DFT results

When the (11-20) surface plane of C2 P2 Ti3 V1 (space group P3m1) (7.8 Å thick) is calculated with hybrid DFT (HSE06), the computed electronic band gap is 0.00 eV.